Computed values

compound & symmetry & method & result \\
\hline
cubic Li$_2$PtAl & Fm-3m, no. 225 & r²SCAN & ρ 7.53 g/cm^3; formation energy with respect to competing phases 233 meV/atom; energy of cohesion 3.60 eV per atom; D(E$_F$) 0.28 per eV per atom \\
monoclinic MnFeF$_4$ & P2/m, no. 10 & r2SCAN+U & ρ 4.05 g/cm^3 \\